Relaxed structures from a DFT study of C on P's site at the In core of the 90° Shockley partial in InP (F-43m)

They can include metastable forms and reference structures, such as a clean host or a free molecule. Learned potentials proposed many of the starting structures, and made any amorphous part.

The defect in the dipole's cell (CIn288P287, charge -1), relaxed in r2SCAN:
576
Lattice="20.4103 -20.5032 0.021 22.9027 20.5032 -0.0398 0 0 16.707" pbc="T T T"
P 11.419 -10.661 0.022
P 21.139 -7.259 0.002
P 28.304 -7.266 0.001
In 8.953 -6.358 0.016
In 23.549 -6.396 0
In 30.706 -6.438 0.024
P 30.783 -3.868 0.01
P 37.694 -3.93 -0.001
P 8.854 -3.806 0.015
P 23.696 -3.835 -0.005
In 3.965 -2.976 0.006
In 18.932 -2.968 -0.005
In 1.113 0.43 0.002
In 8.213 0.41 0.038
P 36.878 2.94 -0.007
P 22.054 2.99 -0.01
C 14.972 3.123 -0.002
In 17.042 3.781 -0.003
In 24.467 3.864 -0.013
P 17.409 6.358 0.007
P 24.592 6.42 -0.006
P 31.883 6.365 0.039
In 19.78 7.239 -0.004
In 27.011 7.266 0
In 34.306 7.259 -0.006
P 12.649 9.789 -0.013
P 19.828 9.804 0.004
P 27.051 9.828 -0.005
In 15.043 10.62 0.032
In 22.219 10.678 -0.009
In 29.47 10.689 0.008
P 22.179 13.241 -0.015
P 29.441 13.251 -0.015
In 17.392 14.022 -0.003
In 24.583 14.102 -0.021
In 19.639 17.494 -0.031
P 3.536 -0.438 0.064
In 31.863 3.785 0.113
P 15.007 13.173 0.088
In 14.629 0.931 0.18
In 33.185 -3.089 0.288
P 33.934 -0.616 0.903
In 12.131 0.631 1.425
P 36.006 -0.628 1.743
In 13.919 3.869 1.792
P 12.76 -3.706 1.924
In 12.678 -6.28 2.028
In 15.277 -2.862 2.034
P 30.053 -0.498 2.007
In 25.385 0.448 1.99
In 40.85 0.451 2.039
P 18.437 2.99 2.034
P 11.489 3.07 1.993
In 6.77 3.893 2.033
In 9.078 7.273 2.022
In 23.226 17.513 2.049
P 22.843 20.061 2.046
P 17.626 -17.503 2.089
In 20.04 -16.644 2.094
P 19.915 -14.089 2.093
P 27.089 -14.061 2.066
In 15.032 -13.258 2.098
In 22.325 -13.239 2.091
P 15.038 -10.679 2.093
P 22.288 -10.682 2.088
P 29.451 -10.684 2.077
In 31.864 -9.909 2.09
In 10.216 -9.753 2.116
In 17.465 -9.811 2.094
In 24.689 -9.821 2.088
P 31.846 -7.366 2.095
P 24.723 -7.265 2.087
P 10.236 -7.168 2.102
P 17.517 -7.245 2.097
In 19.946 -6.396 2.091
In 27.123 -6.423 2.086
P 27.229 -3.863 2.077
P 5.224 -3.812 2.106
P 20.101 -3.838 2.095
In 36.515 -3.143 2.103
In 22.523 -2.962 2.08
In 29.625 -3.041 2.095
In 7.65 -2.908 2.141
P 15.883 -0.375 2.065
P 22.947 -0.423 2.056
In 4.792 0.433 2.128
In 18.268 0.438 2.114
P 4.4 2.98 2.071
P 25.699 2.996 2.061
In 35.544 3.726 2.081
In 20.83 3.847 2.061
In 28.153 3.827 2.073
P 35.508 6.324 2.069
P 13.856 6.425 2.059
P 20.991 6.404 2.083
P 28.24 6.395 2.082
In 30.673 7.245 2.132
In 16.24 7.254 2.071
In 23.387 7.274 2.082
P 16.246 9.804 2.114
P 23.431 9.836 2.082
P 30.707 9.826 2.096
In 18.633 10.655 2.09
In 25.841 10.698 2.081
P 18.586 13.212 2.094
P 25.811 13.26 2.072
In 20.97 14.084 2.076
In 28.228 14.131 2.077
P 20.839 16.643 2.058
In 34.226 -6.545 2.223
P 7.244 -0.372 2.25
P 33.033 2.888 2.251
P 34.167 -4.003 2.41
In 32.354 0.417 2.652
P 12.339 -0.401 3.835
In 28.831 0.428 4.039
In 37.086 0.43 3.993
P 13.864 -7.172 4.15
In 11.659 -2.856 4.082
P 26.447 -0.437 4.13
P 39.565 -0.435 4.057
P 14.9 3.001 4.053
P 22.056 2.996 4.146
P 7.908 3.11 4.134
In 17.295 3.813 4.148
In 39.291 3.844 4.131
In 10.312 3.939 4.077
In 24.477 3.857 4.147
P 10.263 6.483 4.118
In 12.675 7.248 4.14
P 24.439 16.651 4.142
In 19.638 17.526 4.134
P 21.232 -17.515 4.181
In 23.637 -16.659 4.184
P 16.278 -14.099 4.18
P 23.512 -14.104 4.179
In 25.911 -13.253 4.171
In 18.7 -13.24 4.179
P 11.423 -10.672 4.195
P 18.678 -10.679 4.177
P 25.857 -10.699 4.175
In 28.256 -9.877 4.169
In 13.837 -9.755 4.171
In 21.094 -9.827 4.176
P 21.141 -7.268 4.174
P 28.25 -7.332 4.176
In 30.664 -6.598 4.189
In 23.547 -6.4 4.173
In 16.31 -6.335 4.174
In 9.035 -6.225 4.193
P 30.643 -4.072 4.168
P 37.704 -3.905 4.204
P 16.424 -3.77 4.17
P 23.688 -3.844 4.167
P 9.074 -3.621 4.198
In 3.941 -2.985 4.184
In 18.897 -2.955 4.174
In 26.092 -2.984 4.163
P 3.542 -0.443 4.173
P 19.365 -0.429 4.234
In 1.139 0.437 4.151
In 14.734 0.437 4.176
In 21.788 0.444 4.174
P 29.353 2.95 4.184
P 36.85 2.974 4.15
P 17.401 6.383 4.171
P 24.608 6.42 4.162
P 31.879 6.356 4.244
In 19.789 7.242 4.17
In 34.309 7.244 4.164
In 27.026 7.282 4.165
P 12.648 9.801 4.168
P 19.826 9.803 4.177
P 27.078 9.852 4.164
In 15.05 10.604 4.208
In 22.218 10.675 4.171
In 29.5 10.739 4.175
P 22.175 13.235 4.164
P 29.512 13.32 4.158
In 17.393 14.039 4.188
In 24.576 14.095 4.158
In 31.846 3.776 4.333
P 15.027 13.148 4.264
In 8.378 0.589 4.376
In 32.929 -3.127 4.489
P 32.255 -0.636 5.129
In 10.867 0.592 5.64
P 30.177 -0.632 5.951
P 36.122 -0.501 6.138
In 40.822 0.436 6.147
In 29.586 -3.128 6.242
In 25.358 0.464 6.246
P 11.438 3.042 6.169
P 25.677 3.01 6.248
In 20.877 3.84 6.246
In 6.78 3.884 6.249
In 13.833 3.852 6.189
In 28.117 3.858 6.243
P 13.838 6.411 6.236
In 9.078 7.271 6.219
P 25.804 13.246 6.244
In 20.972 14.094 6.249
In 28.219 14.111 6.24
P 20.835 16.655 6.226
In 23.224 17.526 6.228
P 22.852 20.077 6.194
P 17.604 -17.513 6.263
In 20.025 -16.656 6.269
P 19.905 -14.098 6.271
P 27.09 -14.068 6.273
In 15.073 -13.214 6.268
In 22.318 -13.249 6.269
P 22.28 -10.69 6.268
P 29.454 -10.683 6.261
P 15.054 -10.648 6.256
In 31.864 -9.897 6.282
In 10.218 -9.757 6.281
In 17.48 -9.798 6.261
In 24.681 -9.83 6.261
P 31.849 -7.35 6.298
P 24.708 -7.275 6.264
P 10.234 -7.172 6.278
P 17.527 -7.238 6.25
In 27.112 -6.452 6.267
In 19.954 -6.396 6.26
In 12.675 -6.285 6.262
P 27.192 -3.896 6.263
P 5.206 -3.839 6.263
P 20.105 -3.843 6.253
P 12.746 -3.704 6.266
In 36.507 -3.051 6.276
In 22.526 -2.97 6.256
In 7.62 -2.913 6.261
In 15.252 -2.891 6.293
P 7 -0.426 6.312
P 22.955 -0.432 6.26
In 4.632 0.428 6.296
In 18.122 0.439 6.306
P 4.397 2.986 6.255
P 18.474 2.983 6.252
In 35.636 3.849 6.28
P 20.995 6.402 6.257
P 28.229 6.418 6.262
P 35.557 6.41 6.255
In 16.233 7.236 6.263
In 23.396 7.267 6.251
In 30.66 7.272 6.307
P 16.242 9.79 6.296
P 23.433 9.829 6.256
P 30.702 9.845 6.27
In 18.632 10.644 6.265
In 25.843 10.685 6.253
P 18.594 13.199 6.267
In 34.238 -6.536 6.367
P 15.662 -0.358 6.406
P 33.216 2.943 6.433
P 34.191 -3.989 6.486
In 33.843 0.466 6.824
P 10.586 -0.427 8.024
In 29.127 0.438 8.193
In 37.36 0.406 8.17
In 25.906 -13.206 8.347
In 28.286 -9.826 8.349
P 13.896 -7.221 8.327
In 16.336 -6.379 8.349
P 16.483 -3.827 8.343
P 23.693 -3.833 8.349
In 18.93 -2.978 8.349
In 26.1 -2.957 8.343
In 11.277 -2.892 8.258
P 39.747 -0.451 8.28
P 19.367 -0.447 8.344
P 26.643 -0.428 8.261
In 21.767 0.446 8.329
P 36.878 2.94 8.347
P 7.944 2.984 8.324
P 22.064 2.995 8.344
P 29.383 2.981 8.312
P 14.989 3.121 8.338
In 10.31 3.889 8.276
In 17.367 3.898 8.349
In 24.478 3.867 8.341
In 39.294 3.858 8.325
P 10.26 6.438 8.303
P 24.596 6.423 8.348
In 12.665 7.236 8.328
In 19.827 7.279 8.35
In 34.305 7.259 8.347
P 12.651 9.782 8.341
P 27.053 9.83 8.348
In 22.234 10.693 8.345
P 22.184 13.253 8.339
P 29.443 13.253 8.339
In 24.589 14.108 8.333
P 24.458 16.665 8.315
In 19.639 17.494 8.322
P 21.229 -17.516 8.358
In 23.633 -16.657 8.362
P 16.281 -14.085 8.361
P 23.518 -14.097 8.357
In 18.703 -13.228 8.36
P 11.418 -10.661 8.376
P 18.674 -10.666 8.357
P 25.878 -10.654 8.35
In 13.844 -9.789 8.352
In 21.092 -9.818 8.356
P 21.137 -7.258 8.355
P 28.306 -7.269 8.356
In 8.954 -6.357 8.369
In 23.547 -6.394 8.353
In 30.709 -6.446 8.378
P 30.785 -3.874 8.364
P 37.694 -3.93 8.353
P 8.856 -3.803 8.367
In 3.968 -2.972 8.36
P 3.538 -0.435 8.42
In 1.114 0.431 8.356
In 8.196 0.409 8.386
P 17.438 6.444 8.359
P 31.881 6.365 8.393
In 27.015 7.269 8.354
P 19.841 9.833 8.357
In 15.044 10.617 8.386
In 29.472 10.691 8.361
P 15.007 13.17 8.442
In 17.391 14.022 8.35
In 14.551 0.607 8.541
In 31.86 3.785 8.467
In 33.185 -3.091 8.642
P 33.933 -0.617 9.256
In 12.067 0.595 9.822
P 36.006 -0.629 10.097
P 12.757 -3.709 10.282
In 25.386 0.45 10.345
P 17.627 -17.502 10.442
In 20.041 -16.643 10.446
P 19.915 -14.088 10.445
P 27.091 -14.061 10.422
In 22.326 -13.239 10.444
P 15.037 -10.679 10.446
P 22.288 -10.682 10.441
P 29.454 -10.687 10.433
In 17.464 -9.809 10.449
In 24.69 -9.821 10.441
P 24.722 -7.265 10.439
In 19.944 -6.397 10.446
In 27.123 -6.423 10.438
In 12.676 -6.284 10.383
P 27.228 -3.862 10.428
In 22.521 -2.961 10.434
In 29.625 -3.042 10.446
In 15.284 -2.907 10.415
P 30.053 -0.498 10.359
P 22.948 -0.421 10.413
In 40.85 0.451 10.393
P 4.409 2.981 10.427
P 11.434 3.037 10.371
P 18.497 2.988 10.44
P 25.695 2.998 10.423
In 35.543 3.726 10.434
In 28.151 3.827 10.429
In 6.781 3.894 10.396
In 13.799 3.934 10.443
In 20.887 3.854 10.442
P 35.508 6.324 10.422
P 21 6.413 10.442
P 28.239 6.395 10.437
P 13.843 6.471 10.442
In 9.08 7.27 10.391
In 23.398 7.28 10.44
P 23.436 9.841 10.437
In 18.634 10.658 10.449
In 25.845 10.701 10.436
P 18.586 13.213 10.449
P 25.814 13.263 10.426
In 20.971 14.086 10.43
In 28.231 14.134 10.431
P 20.839 16.644 10.412
In 23.227 17.514 10.403
P 22.843 20.061 10.4
In 15.031 -13.258 10.451
In 31.87 -9.921 10.452
In 10.216 -9.754 10.47
P 31.849 -7.376 10.45
P 10.234 -7.169 10.456
P 17.515 -7.242 10.456
P 5.227 -3.81 10.46
P 20.098 -3.838 10.451
In 36.515 -3.144 10.457
In 7.653 -2.905 10.495
P 15.908 -0.424 10.467
In 4.796 0.434 10.486
In 18.282 0.432 10.461
In 30.673 7.245 10.486
In 16.248 7.253 10.456
P 16.246 9.804 10.471
P 30.706 9.826 10.45
In 34.227 -6.548 10.577
P 7.249 -0.368 10.609
P 33.031 2.888 10.604
P 34.167 -4.006 10.763
In 32.354 0.417 11.005
P 12.339 -0.411 12.213
In 37.086 0.43 12.346
In 11.654 -2.867 12.445
P 39.565 -0.436 12.41
In 28.831 0.428 12.392
P 21.233 -17.515 12.534
In 23.638 -16.66 12.537
P 16.277 -14.099 12.533
P 23.511 -14.105 12.532
In 25.91 -13.253 12.527
In 18.7 -13.24 12.532
P 11.422 -10.672 12.549
P 18.678 -10.68 12.53
P 25.856 -10.699 12.528
In 28.256 -9.876 12.524
In 13.836 -9.755 12.526
In 21.094 -9.827 12.529
P 21.141 -7.269 12.528
P 28.25 -7.332 12.527
P 13.863 -7.173 12.505
In 30.664 -6.598 12.54
In 23.546 -6.4 12.525
In 16.31 -6.338 12.541
In 9.034 -6.227 12.548
P 30.643 -4.072 12.519
P 23.688 -3.844 12.519
In 3.942 -2.985 12.538
In 18.897 -2.954 12.533
In 26.092 -2.984 12.515
P 3.545 -0.442 12.529
P 26.447 -0.437 12.484
In 1.141 0.437 12.505
In 21.788 0.444 12.532
P 29.353 2.95 12.538
P 22.056 2.996 12.54
P 36.85 2.974 12.502
P 7.911 3.111 12.505
In 17.293 3.813 12.529
In 39.291 3.844 12.483
In 10.319 3.929 12.498
In 24.477 3.857 12.517
P 17.399 6.382 12.545
P 24.608 6.42 12.522
P 10.268 6.474 12.482
In 19.787 7.242 12.531
In 34.309 7.244 12.518
In 27.026 7.282 12.522
P 12.648 9.797 12.538
P 19.826 9.802 12.532
P 27.078 9.852 12.52
In 22.218 10.675 12.526
In 29.5 10.738 12.529
P 22.175 13.235 12.518
P 29.511 13.319 12.513
In 17.393 14.038 12.544
In 24.576 14.095 12.511
P 24.439 16.652 12.496
In 19.638 17.526 12.488
P 37.704 -3.906 12.559
P 16.424 -3.773 12.557
P 9.071 -3.624 12.553
P 19.365 -0.428 12.589
In 14.738 0.434 12.553
P 14.896 3 12.555
P 31.879 6.356 12.597
In 12.679 7.243 12.559
In 15.05 10.602 12.57
P 15.027 13.146 12.619
In 8.391 0.59 12.739
In 31.846 3.776 12.686
In 32.929 -3.127 12.842
P 32.255 -0.636 13.481
In 10.876 0.606 14.021
P 30.177 -0.631 14.303
P 36.123 -0.5 14.491
In 40.821 0.436 14.5
P 22.851 20.076 14.546
P 17.603 -17.514 14.615
In 20.024 -16.657 14.62
P 19.904 -14.099 14.623
P 27.088 -14.066 14.629
In 15.073 -13.215 14.622
In 22.316 -13.249 14.622
P 22.279 -10.69 14.621
P 29.452 -10.683 14.614
P 15.054 -10.649 14.61
In 31.859 -9.887 14.642
In 10.218 -9.757 14.635
In 17.481 -9.802 14.617
In 24.68 -9.83 14.613
P 24.708 -7.274 14.616
P 10.236 -7.172 14.632
P 17.53 -7.243 14.61
In 27.111 -6.451 14.618
In 19.956 -6.396 14.615
In 12.677 -6.283 14.618
P 27.192 -3.896 14.615
P 5.205 -3.84 14.617
P 20.107 -3.843 14.608
P 12.748 -3.703 14.625
In 29.586 -3.127 14.593
In 22.529 -2.971 14.61
In 36.507 -3.05 14.63
In 7.619 -2.913 14.618
P 22.955 -0.435 14.616
In 25.357 0.462 14.601
P 4.391 2.984 14.61
P 11.509 3.038 14.553
P 25.681 3.007 14.61
In 20.821 3.834 14.626
In 35.637 3.849 14.633
In 6.771 3.884 14.61
In 28.12 3.857 14.599
P 13.848 6.345 14.621
P 20.985 6.395 14.616
P 28.23 6.417 14.617
P 35.557 6.41 14.608
In 16.219 7.228 14.65
In 9.078 7.27 14.581
In 23.385 7.261 14.608
P 23.428 9.824 14.611
P 30.702 9.845 14.624
In 18.629 10.638 14.624
In 25.838 10.682 14.607
P 18.593 13.194 14.621
P 25.802 13.243 14.597
In 20.97 14.091 14.604
In 28.217 14.11 14.595
P 20.834 16.653 14.58
In 23.223 17.524 14.581
P 31.846 -7.342 14.652
In 34.237 -6.534 14.721
In 15.245 -2.851 14.671
P 7.008 -0.426 14.671
In 4.639 0.426 14.652
In 18.109 0.448 14.654
P 18.412 2.991 14.658
In 30.66 7.271 14.661
P 16.241 9.785 14.654
P 34.191 -3.987 14.839
P 15.644 -0.315 14.799
P 33.217 2.943 14.786
In 13.968 3.752 14.853
In 33.844 0.466 15.176
P 10.603 -0.43 16.388
In 29.128 0.437 16.547
In 37.361 0.407 16.524
In 11.274 -2.893 16.614
P 39.747 -0.451 16.634
P 26.644 -0.431 16.614
In 10.315 3.877 16.626
P 21.223 -17.517 16.71
In 23.625 -16.657 16.715
P 16.281 -14.086 16.715
P 23.514 -14.097 16.71
In 18.704 -13.231 16.714
In 25.902 -13.204 16.701
P 18.675 -10.669 16.711
P 25.876 -10.653 16.703
In 13.845 -9.788 16.705
In 21.093 -9.819 16.709
In 28.283 -9.824 16.7
P 13.898 -7.221 16.681
In 16.335 -6.373 16.702
P 16.487 -3.822 16.696
In 26.102 -2.959 16.697
P 19.357 -0.441 16.697
In 21.757 0.442 16.682
P 7.943 2.983 16.677
P 29.387 2.979 16.666
In 39.294 3.858 16.678
P 10.267 6.435 16.653
In 12.677 7.242 16.679
P 24.455 16.66 16.669
